Formula  Space group  Case  Theory  Remark  Result
Rh2CaSrGe2  P4mm  Sc dopant on a Ca site, 1 out of 4  r2SCAN+D3(BJ)-ATM+SOC  -  density of states within about 0.4 eV of the Fermi level 0.539 states/eV per atom
Cu2Pd5Hf  C2/m  neutral Hf vacancy defect, 32 atoms/cell  HSE03  -  density of states within about 0.4 eV of the Fermi level 0.357 states/eV per atom
In7As2Sb5  C2/m  -  v2-sregTM  -  density of states within about 0.4 eV of the Fermi level 0.523 states/eV per atom
Cu8Ag8PO11  C222  -  OFR2  -  density of states within about 0.4 eV of the Fermi level 0.323 states/eV per atom
Zn2Pd2Ca  P4/mbm  Pt dopant on a Pd site, 1 out of 12  r2SCAN  -  density of states within about 0.4 eV of the Fermi level 0.317 states/eV per atom
Mg3Si2  P4/mbm  neutral Mg vacancy defect (4-fold site), 40 atoms/cell  HSE06  -  density of states within about 0.4 eV of the Fermi level 0.228 states/eV per atom
AlY2Mg  P4/mmm  Zn dopant on an Al site, 1 out of 8  r2SCAN  -  density of states within about 0.4 eV of the Fermi level 0.686 states/eV per atom
Mo2NbTaC4  Cm  -  r2SCAN+SOC  -  density of states within about 0.4 eV of the Fermi level 0.512 states/eV per atom
AlNiAg2Te4  C2  -  PBEsol  -  density of states within about 0.4 eV of the Fermi level 0.635 states/eV per atom
GaZn2Pd4Mg  P4/mmm  neutral Ga vacancy defect, 32 atoms/cell  MGGAC  -  density of states within about 0.4 eV of the Fermi level 0.257 states/eV per atom
Cs2Co3S4  C2/m  K substituting for Cs, 1 in 8  PBEsol  doubtful: it relaxed to a cell whose proportions differ from the given one's by over 8%  density of states within about 0.4 eV of the Fermi level 0.795 states/eV per atom; spin polarisation near the Fermi level 3.37 %; net spin moment of the cell 8.476 μB; largest spin moment on one atom 0.768 μB
MoTaHf2Si2  Pmc21  -  r2SCAN+SOC  -  density of states within about 0.4 eV of the Fermi level 0.273 states/eV per atom
Ni3GeSe4  I-42m  neutral Se interstitial, 32 atoms/cell  r2SCAN  doubtful: the cells may differ in a second way, such as a distortion that only some of them made, so their differences needn't come from the stated change  density of states within about 0.4 eV of the Fermi level 0.588 states/eV per atom
TiHf3C2N2  P4/mmm  neutral N antisite on the C site (next to 6 Hf), 32 atoms/cell  TM  -  density of states within about 0.4 eV of the Fermi level 0.302 states/eV per atom
TaW3S4Se4  Imm2  neutral Se-on-S antisite (next to 1 Ta and 2 W), 24-atom cell  GFN1-xTB (tight binding)  doubtful: the cells may differ in a second way, such as a distortion that only some of them made, so their differences needn't come from the stated change  density of states within about 0.4 eV of the Fermi level 0.252 states/eV per atom
Al3Cu8Ru  P3m1  neutral Ru antisite on the Cu site (site 1 of 8), 36 atoms/cell  HSE06  -  density of states within about 0.4 eV of the Fermi level 0.289 states/eV per atom
VTiZr2C4  R3m  W dopant on a vanadium site, 1 out of 4  HSE06  -  density of states within about 0.4 eV of the Fermi level 0.201 states/eV per atom
Bi2SmO4Br  P4/mmm  neutral Br antisite on the Bi site, 32 atoms/cell  PBEsol  -  density of states within about 0.4 eV of the Fermi level 0.693 states/eV per atom; spin polarisation near the Fermi level 100 %; net spin moment of the cell 20 μB; largest spin moment on one atom 4.966 μB
NiCoFeB3  Pm  neutral Co antisite on the Fe site (site 1 of 2), 48 atoms/cell  r2SCAN  doubtful  density of states within about 0.4 eV of the Fermi level 0.414 states/eV per atom; largest spin moment on one atom 1.885 μB
Ti5Ni4P4  P-1  neutral Ni-on-P antisite, 26-atom cell  PBEsol  doubtful: it relaxed to a cell whose proportions differ from the given one's by over 8%  density of states within about 0.4 eV of the Fermi level 0.705 states/eV per atom
Ga7CuBa2  P4mm  neutral Ba interstitial, 30 atoms/cell  EV93  -  density of states within about 0.4 eV of the Fermi level 0.335 states/eV per atom
InFe4Ti  F-43m  Ta dopant on a Ti site, 1 out of 4  PBEsol  doubtful  density of states within about 0.4 eV of the Fermi level 0.802 states/eV per atom; spin polarisation near the Fermi level -3.16 %; net spin moment of the cell 24.42 μB; largest spin moment on one atom 1.768 μB
Ta4Nb3  P6/mmm  -  HSE06  -  density of states within about 0.4 eV of the Fermi level 0.704 states/eV per atom
Al2Au4YMg  R-3m  neutral Mg vacancy defect, 32 atoms/cell  PBEsol  -  density of states within about 0.4 eV of the Fermi level 0.368 states/eV per atom
Co4MoTi5  P4/mmm  -  PBEsol  -  density of states within about 0.4 eV of the Fermi level 1.063 states/eV per atom
NbTa5  R-3m  -  OFR2  -  density of states within about 0.4 eV of the Fermi level 1.000 states/eV per atom; energy of mixing from Nb and Ta in the Fd-3m structure -10.60 meV/atom
Y4Cu2ZnGa  R-3m  -  LDA  -  density of states within about 0.4 eV of the Fermi level 0.893 states/eV per atom
AuPd3Fe  C2/c  neutral Fe vacancy defect, 30 atoms/cell  r2SCAN+rVV10  -  density of states within about 0.4 eV of the Fermi level 0.677 states/eV per atom; spin polarisation near the Fermi level -46.73 %; net spin moment of the cell 21.34 μB; largest spin moment on one atom 3.583 μB
Ta2LaKO6  Fm-3m  F dopant on an O site, 16.7% F doping  LDA  -  density of states within about 0.4 eV of the Fermi level 0.361 states/eV per atom
HfPdSn  P63mc  -  HSE06  -  density of states within about 0.4 eV of the Fermi level 0.178 states/eV per atom
Y6AsN2S2  C2/m  -  HSE06  -  density of states within about 0.4 eV of the Fermi level 0.319 states/eV per atom
HgNa3F6  R3  Au dopant on a Hg site, 1 out of 4  PBEsol  doubtful: the average over energy may be far from the value at the Fermi level itself, and can even change the other way  density of states within about 0.4 eV of the Fermi level 0.516 states/eV per atom